Computed values

Crystal & Space group & System & Functional & Remark & Substitution energy E$_{sub}$ [eV] \\
\hline
AsSe$_{2}$ & C2/m, no. 12 & Bi at the Se position (Bi$_\text{Se}$) (next to 1 Se), 1 of 24 replaced & rVV10 & - & 0.36 \\
2H-NbS$_{2}$ & - & As at the S position (As$_\text{S}$), 1 of 16 replaced & MS-B86bl & doubtful: it includes the strain energy of another functional's geometry & 1.74 \\
Fe$_{11}$Si$_{5}$ & Pm$\bar{3}$m, no. 221 & Pb at the Fe position (Pb$_\text{Fe}$) (next to 8 Fe), 1 of 22 replaced & SevenNet-0 (machine-learned potential) & - & 4.05 \\
Mg$_{4}$STe$_{3}$ & Pmn2$_{1}$, no. 31 & O at the S position (O$_\text{S}$), 1 of 4 replaced & r2SCAN+D4 & - & -1.41 \\
V5Mo3 & P4/mmm & Hf substituting for Mo (site 2 of 2), 1 in 12 & HSE06 & - & 1.41 \\
Pd$_{13}$Si$_{2}$ & P$\bar{1}$, no. 2 & Ge at the Si position (Ge$_\text{Si}$), 1 of 4 replaced & SevenNet-0 (machine-learned potential) & - & 0.55 \\
In3S4 & I41/amd & Ga substituting for In (6-fold site), 1 in 12 & PBEsol & - & 0.02 \\
monoclinic InNbO$_{4}$ & - & La at the Nb position (La$_\text{Nb}$), 1 of 4 replaced & r2SCAN & - & 4.61 \\
Ti$_{3}$Cu$_{4}$Al & Pmm2, no. 25 & Fe at the Cu position (Fe$_\text{Cu}$) (site 3 of 3), 1 of 16 replaced & MACE-MPA-0 (machine-learned potential) & - & 0.10 \\
Gd$_{3}$TaO$_{7}$ & C222$_{1}$, no. 20 & F at the O position (F$_\text{O}$) (site 3 of 5), 1 of 28 replaced & SevenNet-0+D3(BJ) (machine-learned potential) & - & -0.11 \\
Au$_{7}$Ag$_{5}$ & C2/m, no. 12 & In at the Ag position (In$_\text{Ag}$) (next to 5 Ag and 7 Au), 1 of 15 replaced & PBEsol & - & -0.41 \\
TiNi$_{2}$ZnAl$_{4}$ & I4/mmm, no. 139 & Sc at the Ti position (Sc$_\text{Ti}$), 1 of 4 replaced & HSE06 & doubtful: it includes the strain energy of another functional's geometry & 0.16 \\
β-HfMo$_{2}$O$_{8}$ & - & Ta at the Hf position (Ta$_\text{Hf}$), 1 of 4 replaced & PBEsol & - & 2.48 \\
MgScTaO$_{5}$ & Amm2, no. 38 & S at the O position (S$_\text{O}$) (site 2 of 6), 1 of 30 replaced & r2SCAN+rVV10 & doubtful: it includes the strain energy of another functional's geometry & 4.74 \\
Ti$_{3}$Pt & Pm$\bar{3}$n, no. 223 & Ag at the Ti position (Ag$_\text{Ti}$), 1 of 24 replaced & PBEsol & - & 0.90 \\
Hf$_{2}$ZrN$_{2}$ & R3m, no. 160 & C at the N position (C$_\text{N}$) (next to 3 Hf and 3 Zr), 1 of 14 replaced & rev-vdW-DF2 & doubtful: it includes the strain energy of another functional's geometry & 1.87 \\
Sr$_{2}$Rh$_{2}$Ga$_{3}$ & C2/m, no. 12 & Pd at the Rh position (Pd$_\text{Rh}$), 1 of 8 replaced & HSE06 & doubtful: it includes the strain energy of another functional's geometry & -0.18 \\
KCNSe & P2$_{1}$/c, no. 14 & Na at the K position (Na$_\text{K}$), 1 of 8 replaced & PBEsol & doubtful: the cell isn't fully relaxed & 0.37 \\
pyrite-type SnO$_{2}$ & - & Pd at the Sn position (Pd$_\text{Sn}$), 1 of 8 replaced & AM05 & - & 3.80 \\
rubidium potassium silver antimonide (RbK2Ag3Sb2) & R-3m, #166 & Cd at the Ag position, on 1 of 12 sublattice sites & PET-OMat-S (machine-learned potential) & - & 0.28 \\
TaCoGe & F$\bar{4}$3m, no. 216 & Ni at the Co position (Ni$_\text{Co}$), 1 of 8 replaced & r2SCAN & - & 0.75 \\
Mo3Zn2N & P4132 & O substituting for N, 1 in 4 & r2SCAN+D3(BJ) & doubtful & -0.40 \\
ZrTiTe$_{4}$ & P2/m, no. 10 & Ga at the Ti position (Ga$_\text{Ti}$), 1 of 4 replaced & rVV10 & - & 2.08 \\
TiSnSe$_{4}$ & P$\bar{3}$m1, no. 164 & Al at the Sn position (Al$_\text{Sn}$), 1 of 6 replaced & LDA & doubtful: it includes the strain energy of another functional's geometry & -1.00 \\